According to HISS, the H$_{\mathrm{i}}$-Hf$_{\mathrm{Si}}$ associate in α-quartz silica in P3$_2$21 (net magnetization 1 μB (q = 0), 0 μB (q = -1), metastable geometry for q = 0) (remark: one charge is never the lowest (negative U); one vibration describes it poorly; such values missed their lab check) has a Huang-Rhys parameter for charge state 0, from the relaxed geometry of charge state -1 of 74, a ħΩ (charge 0, 0/-1 configuration coordinate) of 28 meV, a Huang-Rhys parameter for charge state -1, from the relaxed geometry of charge state 0 of 57, a ħΩ (charge -1, 0/-1 configuration coordinate) of 55 meV, a 0 K emission peak width (FWHM) for capture of a CBM electron by the 0 charge state of 0.60 eV and an emission FWHM at 0 K for hole capture in charge state -1 of 0.68 eV. At the hybrid DFT (HSE06) level, Os on Hf's site in monoclinic HfO2 in P21/c (net spin 0 μB at charge -2 and 1 μB at charge -3) (remark: a lower electronic state was found; one charge is never the lowest (negative U); one vibration describes it poorly; such values missed their lab check) shows a Huang-Rhys parameter for charge state -2, from the relaxed geometry of charge state -3 of 93, a ħΩ (charge -2, -2/-3 configuration coordinate) of 21 meV and a ħΩ (charge -3, -2/-3 configuration coordinate) of 21 meV.